## CaRu2GeAs (space group I4mm), (100) plane strained biaxially by +0.5%
PBEsol results
remark: without LO-TO splitting
highest optical phonon frequency at Γ: 286 cm-1

## KTlI2 (space group R3m), +3% [11-20] uniaxial strain
PBEsol results
calculated energy gap: 2.62 eV

## SrMgCu2 (space group R3m)
SevenNet-l3i5 (machine-learned potential) results
formation energy: -0.07 eV per atom

## LaPdSn (space group P-62m), +3% [11-20] uniaxial strain
CHGNet 0.3.0 (machine-learned potential) results
remark: without LO-TO splitting
highest optical phonon frequency at Γ: 101 cm-1

## Ca2FeCo3Si2P2 (space group C2)
MACE-MPA-0 (machine-learned potential) results
mean atomic volume: 14.7 Å³ per atom

## FeRhCu4 (space group Amm2)
vdW-DF-C09 results
remark: doubtful: it includes the strain energy of another functional's geometry
formation energy: 0.11 eV per atom

## PbMg4SeTe4 (space group I4/mmm), under an applied pressure of 4 GPa
r2SCAN results
lattice parameter a: 4.151 Å
lattice constant c: 29.27 Å
theoretical density: 5.887 g/cm3
mean nearest-neighbor separation: 2.860 Å

## HgAl2 (space group Fm-3m)
HSE06 results
calculated energy gap: 0.00 eV

## Al5As2Sb3 (space group R-3m), (11-20) plane strained biaxially by -3%, remaining dimensions unchanged
PET-OMAD-S (machine-learned potential) results
remark: without LO-TO splitting
highest optical phonon frequency at Γ: 305 cm-1

## HfTaW4 (space group Cmmm)
optB86b-vdW results
formation energy: -0.05 eV per atom

## AgCuCdSnS4 (space group I-4)
PBEsol results
formation energy: -0.39 eV per atom

## Mg4STe2Se (space group Pm)
LDA+SOC results
formation energy: -1.06 eV per atom

## SnSi2Ge3 (space group Imm2)
HSE06 results
mean atomic volume: 23.5 Å³ per atom

## Cs3KSe2 (space group P-4m2), constrained to the Cs3KS2 lattice
r2SCAN-L results
calculated energy gap: 2.03 eV

## TiMo2 (space group Cmmm)
PET-OMat-S (machine-learned potential) results
bulk modulus K: 191 GPa

## LaTaN2O (space group Pmc21)
PBEsol results
lowest zone-centre optic mode frequency (negative when imaginary): 75.23 cm-1
average ε_∞: 9.801
isotropically averaged refractive index n(λ → ∞): 3.131

## Ti3Pt2Si (space group P4/mmm)
optB88-vdW results
lowest zone-centre optic mode frequency (negative when imaginary): 56.61 cm-1

## LiHg2TlSeS3 (space group Cm)
r2SCAN results
hole conductivity effective mass (directional harmonic mean): 0.259 mₑ
frequency of the highest optical mode at Γ in the computed cell: 364.1 cm-1
LiHg2TlS4–LiHg2TlSe4 mixing energy (I-42m endmembers as reference): 1.582 meV/atom

## Cd2Zn3Se3Te2 (space group R3m), -1% biaxial strain in the (11-20) plane
Stillinger-Weber (force field) results
mean atomic volume: 26.5 Å³ per atom

## SrCu4P2 (space group R-3m)
PET-OMat-S (machine-learned potential) results
elastic stiffness coefficient c44: 31.50 GPa
Hill-averaged Poisson ratio: 0.340
longitudinal sound velocity v_l (polycrystalline): 4.683 km/s
speed of sound (shear waves, polycrystal): 2.307 km/s
Debye temperature Θ_D from the average sound velocity: 307.2 K

## SrGa2 (strontium digallide) (space group I41/amd)
r2SCAN results
DOS within ~0.2 eV of E_F: 0.545 states/eV per atom
isotropically averaged Drude plasma energy: 3.834 eV
ω_p (basal plane): 4.214 eV
Drude plasma frequency for light polarized along c: 2.932 eV
direction-averaged ρλ: 17.74 10⁻¹⁶ Ω m²
basal-plane ρλ: 14.48 10⁻¹⁶ Ω m²

## MgCu2GeSe4 (space group I-42m), +3% [001] uniaxial strain
PET-OMat-S (machine-learned potential) results
elastic strain energy: 2.904 meV/atom
stress along the uniaxial loading direction (positive for tension): 1.355 GPa

## LuOsSi3 (space group I4mm), on the lattice of LaOsSi3
optPBE-vdW results
remark: without LO-TO splitting
highest optical phonon frequency at Γ: 379 cm-1

## Cs2BaCl2Br2 (space group I4/mmm), constrained to the Cs2PbCl2Br2 lattice
r2SCAN results
mean nearest-neighbor separation: 3.092 Å
average distance from the Ba site to its 6 nearest neighbors: 2.933 Å